DFT results

When the reaction O-SiH2(NEt2)* → O-SiH3* + EtN=CHMe (β-hydride elimination; following O-H* + SiH2(NEt2)2 → O-SiH2(NEt2)* + HNEt2; the grafted Si is bonded to one O of the surface) on amorphous SiO2 surface with an OH density of 4.1 nm⁻² (surface cell area 1.45 nm²) is calculated with rev-vdW-DF2//r2SCAN+rVV10 (remark: not checked against measurements; one patch of a glass that a learned potential made), the forward reaction barrier, E_a,fwd is 2.59 eV and the backward barrier from the adsorbed products is 1.36 eV.
When the reaction PH3(g) + Cl* → PH2* + HCl(g) (exchange with a surface group; the two bonds swap partners) at a surface Si atom on Cl-terminated Si(001)-(2×1) (surface cell area 2.36 nm²) is calculated with HSE06-D3(BJ)//r2SCAN+rVV10 (remark: not checked against measurements), the ΔE‡ (from the adsorbed state) is 0.88 eV, the TS energy vs. separated reactants is 0.71 eV and the E_a,rev (from an intermediate) is 0.12 eV.
When the etch step (*GeH)(*Si)2SiF + HF(g) → (*GeH)(*Si)SiF2 + *SiH (HF breaking the Si-Si back bond) on H-terminated Si0.5Ge0.5(100)-(2×1) with one H per dimer atom (silicon atom with starting bonds of 1.62 Å to fluorine, 2.35 and 2.36 Å to silicon and 2.46 Å to germanium, losing the 2.36 Å bond, 1.22 nm² simulation cell) is calculated with r2SCAN+rVV10 (remark: this method missed its lab check on barriers; one random arrangement of the alloy), the barrier height ΔE‡ above the adsorbed pre-reaction complex is 1.53 eV, the E_TS (relative to separated reactants) is 1.14 eV and the E_a (reverse) is 2.11 eV.
We ran ωB97M-V//r2SCAN+rVV10 on the etch step (*N)2(*NH)Si(NH2) + HI(g) → (*N)2(*NH)SiI + NH3(g) (HI replacing NH2) on β-Si3N4(0001) passivated by 6.0 NH2 and 6.0 NH per nm² (surface unit cell of 1.50 nm²) (remark: r2SCAN+rVV10 missed its lab check on barriers; a higher saddle may lie on the way; the saddle covers only a later part of the step; the saddle may be that of another motion) and found that its barrier height measured from the initial state of the reaction path is 1.90 eV and its E_TS relative to the separated reactants is 0.74 eV.